First-principles data

Calculations on an As atom occupying an O lattice site in indium gallium zinc oxide (R3m, rhombohedral) (1×10^20 uncharged defects per cm³, each with 1 unpaired electron, at O positions with 1 Ga and 3 Zn in the first shell, ordered lattice) with PBEsol (partly with r2SCAN force constants) + T-matrix and Boltzmann transport (remark: the same calculation in r2SCAN missed its lab check; leaves out scattering by the defect's spin or reorientation; the real, disordered material conducts heat much less well) yield a ⟨τ_ph-def⁻¹⟩ at 0.5 THz of 0.24 ns⁻¹, a ⟨τ_ph-def⁻¹⟩ at 1 THz of 7.0 ns⁻¹, a ⟨τ_ph-def⁻¹⟩ at 1.5 THz of 130 ns⁻¹, a ⟨τ_ph-def⁻¹⟩ at 2 THz of 180 ns⁻¹, a ⟨τ_ph-def⁻¹⟩ at 3 THz of 110 ns⁻¹ and a ⟨τ_ph-def⁻¹⟩ at 4 THz of 77 ns⁻¹.

Calculations on a N interstitial defect in indium phosphide (charge state q = 0, spin S = 1/2, defect density 1×10²⁰ cm⁻³) with r2SCAN + T-matrix and Boltzmann transport (remark: this method missed its lab check; leaves out scattering by the defect's spin or reorientation; rough, as an atom is too loosely held to be harmonic) yield a ⟨τ_ph-def⁻¹⟩ at 0.5 THz of 0.085 ns⁻¹, a ⟨τ_ph-def⁻¹⟩ at 1 THz of 2.7 ns⁻¹, a ⟨τ_ph-def⁻¹⟩ at 1.5 THz of 89 ns⁻¹, a ⟨τ_ph-def⁻¹⟩ at 2 THz of 51 ns⁻¹ and a ⟨τ_ph-def⁻¹⟩ at 3 THz of 49 ns⁻¹.

Calculations on a Cd atom occupying a Si lattice site in β-silicon nitride ([defect] = 1×10²⁰ cm⁻³, q = -2, ignoring scattering from mobile carriers) with PBEsol (partly with r2SCAN force constants) + T-matrix and Boltzmann transport (remark: the same calculation in r2SCAN missed its lab check on dopants that give free carriers; the defect's scattering is probably a little low; this method makes the pure crystal's conductivity far too high) yield a ⟨τ_ph-def⁻¹⟩ at 2 THz of 34 ns⁻¹, a ⟨τ_ph-def⁻¹⟩ at 3 THz of 350 ns⁻¹, a ⟨τ_ph-def⁻¹⟩ at 4 THz of 220 ns⁻¹, a ⟨τ_ph-def⁻¹⟩ at 6 THz of 210 ns⁻¹, a ⟨τ_ph-def⁻¹⟩ at 8 THz of 190 ns⁻¹ and a ⟨τ_ph-def⁻¹⟩ at 12 THz of 150 ns⁻¹.

Calculations on a C atom occupying an O lattice site in m-zirconium dioxide (threefold-coordinated O site, -2 charge state, free-carrier scattering neglected, defect concentration 1×10²⁰ cm⁻³) with r2SCAN + T-matrix and Boltzmann transport (remark: this method missed its lab check on dopants that give free carriers; the defect's scattering is probably a little low; the host's anharmonic force constants fit less well than usual) yield a ⟨τ_ph-def⁻¹⟩ at 1.5 THz of 2.4 ns⁻¹, a ⟨τ_ph-def⁻¹⟩ at 2 THz of 8.6 ns⁻¹, a ⟨τ_ph-def⁻¹⟩ at 3 THz of 73 ns⁻¹, a ⟨τ_ph-def⁻¹⟩ at 4 THz of 81 ns⁻¹, a ⟨τ_ph-def⁻¹⟩ at 6 THz of 59 ns⁻¹ and a ⟨τ_ph-def⁻¹⟩ at 8 THz of 79 ns⁻¹.

Calculations on a S atom occupying a Sb lattice site in aluminum antimonide ([defect] = 1×10²⁰ cm⁻³, q = +1, ignoring scattering from mobile carriers) with r2SCAN + T-matrix and Boltzmann transport (remark: this method missed its lab check on dopants that give free carriers; the defect's scattering is probably a little low) yield a ⟨τ_ph-def⁻¹⟩ at 0.5 THz of 0.037 ns⁻¹, a ⟨τ_ph-def⁻¹⟩ at 1 THz of 0.63 ns⁻¹, a ⟨τ_ph-def⁻¹⟩ at 1.5 THz of 5.0 ns⁻¹, a ⟨τ_ph-def⁻¹⟩ at 2 THz of 26 ns⁻¹ and a ⟨τ_ph-def⁻¹⟩ at 3 THz of 82 ns⁻¹.

Calculations on interstitial Ta in diamond cubic Si (Fd-3m) (charge +2, 3 unpaired electrons, no free-carrier scattering, 1e20 defects/cm³) with PBEsol (partly with r2SCAN force constants) + T-matrix and Boltzmann transport (remark: the same calculation in r2SCAN missed its lab check on dopants that give free carriers; leaves out scattering by the defect's spin or reorientation) yield a ⟨τ_ph-def⁻¹⟩ at 1 THz of 1.7 ns⁻¹, a ⟨τ_ph-def⁻¹⟩ at 1.5 THz of 12 ns⁻¹, a ⟨τ_ph-def⁻¹⟩ at 2 THz of 65 ns⁻¹, a ⟨τ_ph-def⁻¹⟩ at 3 THz of 210 ns⁻¹, a ⟨τ_ph-def⁻¹⟩ at 4 THz of 160 ns⁻¹ and a ⟨τ_ph-def⁻¹⟩ at 6 THz of 200 ns⁻¹.

Calculations on Na on C's site in 4H-SiC (P63mc) (4H polytype, hexagonal (h) C site, charge +2, 1 unpaired electron, Na relaxed off the site, like an interstitial beside a vacancy, no free-carrier scattering, 1e20 defects/cm³) with HSE06 (partly with r2SCAN force constants) + T-matrix and Boltzmann transport (remark: the same calculation in r2SCAN missed its lab check on dopants that give free carriers; the defect's scattering is probably a little low; leaves out scattering by the defect's spin or reorientation; from a small supercell, whose images affect the defect strongly; rough, as a distortion around the defect is nearly unstable) yield a ⟨τ_ph-def⁻¹⟩ at 2 THz of 3.9 ns⁻¹, a ⟨τ_ph-def⁻¹⟩ at 3 THz of 400 ns⁻¹, a ⟨τ_ph-def⁻¹⟩ at 4 THz of 73 ns⁻¹, a ⟨τ_ph-def⁻¹⟩ at 6 THz of 130 ns⁻¹, a ⟨τ_ph-def⁻¹⟩ at 8 THz of 150 ns⁻¹ and a ⟨τ_ph-def⁻¹⟩ at 12 THz of 150 ns⁻¹.

With r2SCAN + T-matrix and Boltzmann transport, we obtain for interstitial Cr in wurtzite AlN (P63mc) (charge +3, 3 unpaired electrons, no free-carrier scattering, 1e20 defects/cm³) (remark: this method missed its lab check on dopants that give free carriers; the defect's scattering is probably a little low; leaves out scattering by the defect's spin or reorientation) a ⟨τ_ph-def⁻¹⟩ at 2 THz of 0.94 ns⁻¹, a ⟨τ_ph-def⁻¹⟩ at 3 THz of 6.7 ns⁻¹, a ⟨τ_ph-def⁻¹⟩ at 4 THz of 64 ns⁻¹, a ⟨τ_ph-def⁻¹⟩ at 6 THz of 110 ns⁻¹, a ⟨τ_ph-def⁻¹⟩ at 8 THz of 170 ns⁻¹ and a ⟨τ_ph-def⁻¹⟩ at 12 THz of 230 ns⁻¹.